First-principles data

compound; symmetry; method; result
Sr9Ni3O14; Pmmm; r2SCAN meta-GGA; formation energy from the elements -2.44 eV per atom
monoclinic Au3RhSb2; P2/m; r2SCAN+rVV10; formation energy from the elements -0.20 eV per atom
tetragonal BiCa2N3Sr; I-42m; r2SCAN meta-GGA; total magnetic moment per atom 0.00 Bohr magnetons per atom
monoclinic N4P2SSi; P21; r2SCAN+rVV10; "calculated density 2.89 g/cm^3; ΔE vs. competing phases 75 meV atom⁻¹; cohesive energy of the solid 4.87 eV per atom"
cubic CuLiMn3Se4; P-43m; HSE06 hybrid DFT; "theoretical direct band gap 2.99 eV; calculated density 4.35 g/cm^3; ΔE vs. competing phases 7 meV atom⁻¹"
HfTiMnNiSi2; P21/m; r2SCAN+rVV10; B0 159 GPa
monoclinic Bi5CsFe6O17; C2; r2SCAN+rVV10; V/N 16.1 Å³ per atom
monoclinic AlMn2Pt; Pm; r2SCAN meta-GGA; total magnetic moment per atom 0.00 Bohr magnetons per atom